Calculated properties

r2SCAN+rVV10 with HSE06 band edges gives spinel MgSc2S4 (110) on tetragonal CuAlSe2 (110) an Ev(film) - Ev(substrate) of -1.37 eV and an Ec(film) - Ec(substrate) of -1.07 eV.